DFT results

rev-vdW-DF2 predicts that the reaction H2* → 2 H* on Mo(110) precovered with 1.1 PhEt per nm² (1.75 nm² cell, PhEt: ethylbenzene) (remark: this method missed its lab check on clean surfaces' barriers) has a reverse activation barrier from the separately adsorbed products of 1.07 eV and a transition-state energy referenced to the vapor-phase reactant of -0.33 eV.